Computed values

Formula	Symmetry	System	Functional	Volume [Å³ per atom]
InGaAsSb	Pm	-4.5% biaxial strain in the (010) plane	PBEsol	27